Computed values

| compound | space group | system | functional | remark | result |
|---|---|---|---|---|---|
| a-InGaZnO<sub>4</sub> at a low density of 4.75 g/cm³ | - | O atom (bonded to 1 In and 2 Zn; 3.53 Å from the defect) at an O vacancy holding one H (charge -1; as H on metal; the missing O was bonded to 2 In and 1 Ga; nearest metals Ga at 1.9 Å, In at 2.0 Å, In at 3.1 Å, Zn at 3.1 Å and In at 3.8 Å) | HSE06 on r²SCAN geometries | such values missed their lab check; a learned potential made the glass; it may ionize in a larger cell; metals trap two of the electrons, and in HSE06 such forms are almost never as stable as charge +1 | ¹⁷O quadrupolar coupling constant C_Q 4.55 MHz |
| perovskite-type SrTiO<sub>3</sub>/BaTiO<sub>3</sub> superlattice with (111) interfaces | - | alternating slabs of 1 and 3 cation planes, no applied stress, R3m, pseudocubic basis (a ≤ b ≤ c) | GGA-PBEsol | the same calculation in PBEsol on the r2SCAN+rVV10 structure missed its lab check | ε<sub>∞</sub>,aa 6.07; high-frequency dielectric constant along b 6.07; high-frequency relative permittivity parallel to the c axis 6.08 |
| dissociative electron capture by gaseous SnF(NH<sub>2</sub>)<sub>3</sub> to give Sn(NH<sub>2</sub>)<sub>3</sub> + F⁻ | - | - | PBE0-D3(BJ)//ωB97X-D3(BJ) | not checked against measurements | thermochemical threshold at 0 K 1.61 eV |
| a free-standing (110) film of 8 cation layers cut from tetragonal (P42/nmc) HfO2 | - | indexed on a 3.6 × 3.6 × 5.2 Å cell, with 2 × (O replaced by 2 F) on each face per 26 Å² cell | r²SCAN+rVV10 | not checked against measurements; it may have no barrier to the lower form; only metastable | mean Bader charge of the cations in cation layer 1 from the higher-vacuum-level face 2.76 e; mean Bader charge of the cations in cation layer 2 from the higher-vacuum-level face 2.66 e; mean Bader charge of the cations in cation layer 3 from the higher-vacuum-level face 2.66 e; mean Bader charge of the cations in cation layer 4 from the higher-vacuum-level face 2.66 e; mean Bader charge of the cations in cation layer 5 from the higher-vacuum-level face 2.67 e; mean Bader charge of the cations in cation layer 6 from the higher-vacuum-level face 2.67 e |
| gas-phase dissociative ionization e⁻ + InMe2(OH2) → InMe(OH2)⁺ + CH3 + 2 e⁻ | - | - | r²SCAN-D4//ωB97X-D3(BJ) | not checked against measurements | thermochemical threshold at 0 K 7.77 eV |
| isolated neutral Mn–Cs atom pair | - | lowest electronic state found, head-on collision, vs. center-of-mass energy | scalar-relativistic MP2 | not checked against measurements; less sure, as one determinant describes the pair poorly | minimum approach distance at an energy of 3 eV 2.213 Å |
| gas-phase dissociative ionization e⁻ + InMeCl → InCl + CH3⁺ + 2 e⁻ | - | - | CCSD(T)//ωB97X-D3(BJ) | not checked against measurements | thermochemical threshold at 0 K 10.33 eV |
| gas-phase reaction AlF3(AsH3) → AlF3 + AsH3 | - | - | CCSD(T)//PBE0-D3(BJ) | - | bond dissociation enthalpy at 298 K 63.4 kJ mol⁻¹ |
| bulk NiCl2 | R-3m | etch reaction NiCl2(s) + 2 PMe3(g) → NiCl2(PMe3)2(g) | HSE06-D3(BJ)//r²SCAN+rVV10 | only r2SCAN+rVV10 has a lab check's verdict; another spin state is close in energy | overall ΔE per removed atom -0.46 eV |
| Ga-Zn-O in the amorphous phase (Ga:Zn at. ratio 2:1) | - | O atom (neighbours Ga at 1.84 Å (which has 3 O), Ga at 1.93 Å (5 O), Zn at 2.09 Å (4 O); 3.57 Å from the defect) at an O vacancy (charge +1; the missing O was bonded to 2 Ga and 2 Zn; nearest metals Ga at 2.2 Å, Ga at 2.3 Å, Zn at 2.4 Å, Zn at 2.6 Å and Ga at 3.5 Å) | HSE06 on r²SCAN geometries | a learned potential made the glass; this form is never the stable one in HSE06 | s-channel spin population in the atom's projector augmented-wave sphere 0.007 electrons; p-projected spin density integrated over the atomic PAW sphere 0.101 electrons |
| CH<sub>3</sub>CH(ads) → CH<sub>2</sub>CH(ads) + H(ads) on the Rh(111) surface | - | - | rev-vdW-DF2 | not checked against measurements | reaction energy relative to isolated adsorbed species, without coadsorbate interactions -0.08 eV |
| fcc Au Σ9 (221)[1-10] symmetrical tilt grain boundary with Bi impurity | - | 1 solute atom per 0.77 nm² | r²SCAN | not checked against measurements | ΔE<sub>seg</sub>,FS from substitutional bulk Au, minimum-energy site on either fracture surface, negative if bound -1.52 eV |
| surface reaction CH<sub>3</sub>CH(CH<sub>3</sub>)CH<sub>3</sub>_ads → CH<sub>3</sub>CH(CH<sub>2</sub>)CH<sub>3</sub>_ads + H_ads on IrAl(110), Al/Ir termination | - | - | rev-vdW-DF2 | this method missed its lab check | transition-state energy relative to the adsorbed reactant 0.74 eV; apparent activation barrier, referenced to the gas-phase reactant 0.25 eV |
| Ba2NiSi3 | P-62m | r2SCAN structure | LAK + Boltzmann transport with a constant mean free path | not checked against measurements | transverse Lorentz-force magnetoresistance Δρ/ρ (mean over three axes, B × MFP = 100 T nm) 2.6 %; transverse Lorentz-force magnetoresistance Δρ/ρ (mean over three axes, B × MFP = 1000 T nm) 100 %; three-axis-averaged longitudinal orbital magnetoresistance at Bλ = 100 T·nm 1.1 %; three-axis-averaged longitudinal orbital magnetoresistance at Bλ = 1000 T·nm 31 % |
| the transition state for diffusion of N into the Al/Sc-terminated Al3Sc(111) surface | - | the most weakly bound atom of an adsorbed layer of 4.6 N atoms/nm² (4 per cell), with the others left on the surface, between its most stable site on the surface and that up to 2.15 Å deep | rev-vdW-DF2 | - | maximum host displacement Δr<sub>max</sub> due to all N atoms in the cell 1.12 Å; lattice distortion energy of the host per cell, induced by all N atoms together 1.53 eV |
| splitting of Ta(C<sub>2</sub>H<sub>4</sub>)Cl<sub>4</sub>* into TaCl<sub>4</sub>* and C<sub>2</sub>H<sub>4</sub>* on the Al<sub>3</sub>Ta(110) surface with aluminum as the outermost layer | - | - | r²SCAN+rVV10//rev-vdW-DF2 | the same calculation in rev-vdW-DF2 missed its lab check | transition-state energy relative to the adsorbed reactant 0.67 eV |
| I in place of one Ta atom 2.2 Å below the Ta(110) surface | - | - | BEEF-vdW on rescaled rev-vdW-DF2 geometries | the same calculation in rev-vdW-DF2 missed its lab check on pure metals | substitutional formation energy E<sub>f</sub> (μ_I from gaseous HI minus 1/2 H<sub>2</sub>, μ_Ta from bulk solid Ta) 2.69 eV; energy of the impurity at this site relative to the same kind of site 4.6 Å deep (negative means more stable here) 0.60 eV |
| Pt2Si | I4/mmm | off-center N on Si's site | r²SCAN + defect scattering theory | not checked against measurements; spin-orbit coupling would change it | average residual resistivity per at.% over crystal directions, dilute limit 11.5 μΩ cm per at.%; Δρ<sub>0</sub>,a/c in the dilute limit 14.8 μΩ cm per at.%; c-axis residual resistivity per atomic percent in the dilute limit 4.97 μΩ cm per at.% |
| a-SiO_x with x = 1.5 (simulation cell: Si<sub>44</sub>O<sub>66</sub>) | - | one H2 molecule, passing through a ring of 8 Si and 7 O at one periodic cell's bottleneck, centred 1.86 Å from the nearest atom of the undisturbed structure, closest contact 2.23 Å between H of the gas and O of the glass | transition-state theory on r²SCAN+rVV10 | not checked against measurements; the glass is a bond-switching model; uncertain by an order of magnitude or more; a real film may be far more permeable | log10 of that cell's dilute-gas permeability in mol/(m s Pa) at 25 °C -25.7; log10 of that cell's dilute-gas permeability in mol/(m s Pa) at 200 °C -20.9; log10 of that cell's dilute-gas permeability in mol/(m s Pa) at 400 °C -18.5; log10 of that cell's dilute-gas permeability in mol/(m s Pa) at 900 °C -15.9 |
| gas-phase dissociative ionization e⁻ + GeH3(SMe) → GeH2(SMe) + H⁺ + 2 e⁻ | - | - | B2GP-PLYP-D3(BJ)//ωB97X-D3(BJ) | not checked against measurements | thermochemical threshold at 0 K 16.93 eV |
| γ''-NbNi<sub>3</sub> | - | r2SCAN-relaxed structure | HSE | - | resistivity–mean free path product for transport along a, constant-λ approximation 11.2 ×10⁻¹⁶ Ω m²; ρλ along the c axis at constant λ 22.0 ×10⁻¹⁶ Ω m²; ρλ product (constant mean free path, from the direction-averaged conductivity) 13.4 ×10⁻¹⁶ Ω m² |
| F interstitial in amorphous In-Ga-Zn-O (In:Ga:Zn = 3:1:2) | - | fluoride site in the -1 state, F–cation distances 2.02 Å (Zn), 2.07 Å (Zn), 2.31 Å (In), E<sub>F</sub> at the CB edge, w.r.t. ½F<sub>2</sub> | HISS | a learned potential made the glass; not checked against measurements; one site in one model | ΔE<sub>f</sub> (charge -1) -3.55 eV |
| Ga<sub>2</sub>S<sub>3</sub> analogue of monolayer α-In<sub>2</sub>Se<sub>3</sub> | - | in a form with sixfold metals and the middle anion moved along a lattice vector, on the polar form's lattice | DFT-LDA | not checked against measurements | energy relative to the polar phase 127.86 meV per 5-atom cell |
| isolated neutral Si–As atom pair | - | lowest electronic state found, head-on collision, vs. center-of-mass energy | scalar-relativistic PBE0 | not checked against measurements | minimum approach distance at an energy of 1 eV 1.639 Å; minimum approach distance at an energy of 3 eV 1.572 Å; minimum approach distance at an energy of 10 eV 1.426 Å; minimum approach distance at an energy of 30 eV 1.215 Å; minimum approach distance at an energy of 100 eV 0.931 Å; minimum approach distance at an energy of 300 eV 0.702 Å |
| an isolated pair of neutral Kr and Pb atoms | - | lowest electronic state found, positive if the Pb end is positive | scalar-relativistic r²SCAN | - | dipole at 1.4 Å internuclear separation -4.54 D; dipole at 1.5 Å internuclear separation -4.69 D; dipole at 1.6 Å internuclear separation -4.71 D; dipole at 1.8 Å internuclear separation -4.44 D; dipole at 2 Å internuclear separation -3.91 D; dipole at 2.2 Å internuclear separation -3.29 D |
| 4H-SiC (P63mc) doped with 7.6×10²⁰ cm⁻³ As (1.56% of the Si sublattice) | - | ordered array of neutral impurities on quasi-cubic (k) sites, 4 nearest-neighbor C, pure host's r2SCAN lattice, local symmetry 3m, spin-orbit coupling neglected | HSE06 on r²SCAN geometries | not checked against measurements; another form is close in energy, and other methods may prefer it | VBM shift upon doping, with host-core alignment -0.023 eV; unfolded spectral weight of the valence band maximum 99 %; As character of the VBM 0.2 %; shift of the conduction band minimum on doping, referenced to the host atomic cores -0.067 eV; conduction-band-edge spectral weight after doping 86 %; As character of the CBM 3.1 % |
| amorphous In-Ga-Zn-O (In:Ga:Zn = 3:2:1) | - | Zn atom (bonded to 4 O; 3.84 Å from the defect) at an O vacancy holding one H (charge +1; as H on metal; the missing O was bonded to 2 In and 2 Ga; nearest metals Ga at 2.1 Å, In at 2.2 Å, In at 2.2 Å, Ga at 2.4 Å and In at 3.5 Å) | r²SCAN | not checked against measurements; a learned potential made the glass; without the cell's charged background, about 0.2 eV higher per unit of positive charge; with the core hole its sign may differ | initial-state chemical shift of the Zn 1s binding energy from its mean in the defect-free film 0.33 eV; initial-state ΔBE(Zn 1s) vs. the same atom without the defect 0.08 eV |
| breithauptite (NiSb) | P63/mmc | - | LAK | not checked against measurements | Fermi surface area (both spin channels included) 29.0 Å⁻²; average carrier speed at the Fermi level 8.83 ×10⁵ m/s; density of states at the Fermi level 0.377 states/(eV atom) |
| substitutional nitrogen impurity (N_O) in an amorphous oxide of In and Zn in the atomic ratio 5:1 | - | n-type limit (E<sub>F</sub> at the CBM), chemical potentials set by ½N<sub>2</sub> and ½O<sub>2</sub>, original first shell of the O site: Zn at 1.93 Å, In at 2.10 and 2.14 Å | HISS | a learned potential made the glass; not checked against measurements, and a related check on crystals missed; one site in one model | ΔE<sub>f</sub> (charge +1) 4.67 eV; ΔE<sub>f</sub> (charge -1) 4.44 eV |
| neutral Si–O bond hydrolysis in Si(OH)<sub>3</sub>–OSi(OH)<sub>3</sub> (SiO<sub>2</sub> cluster model) in water | - | associative reaction in pure water with 2 more waters included explicitly | PBE0-D3(BJ)/SMD//B3LYP-D4 | this method missed its lab check | free energy of activation ΔG<sub>act</sub> (25 °C, max. rise from reactants or any prior minimum) 90.4 kJ mol⁻¹; log10 of the per-bond transition state theory rate in s⁻¹ at 25 °C in pure H2O -3.0 |
| calcium- and zirconium-codoped wurtzite GaN, with 8.33% and 8.33% of cation sites occupied, respectively | - | fully relaxed, single Ga<sub>40</sub>Ca<sub>4</sub>Zr<sub>4</sub>N<sub>48</sub> SQS, single domain | GGA-PBEsol | not checked against measurements | piezoelectric modulus e<sub>33</sub> 1.12 C m⁻²; piezoelectric modulus e<sub>31</sub> -0.46 C m⁻²; piezoelectric modulus e<sub>15</sub> -0.31 C m⁻²; e<sub>31</sub>,eff of a substrate-clamped thin film -0.88 C m⁻² |
| the gas-phase dissociative ionization e⁻ + La(SiH3)3 → La(SiH3)2 + SiH3⁺ + 2 e⁻ | - | - | PBE0-D3(BJ)//ωB97X-D3(BJ) | not checked against measurements | thermochemical threshold at 0 K 10.52 eV |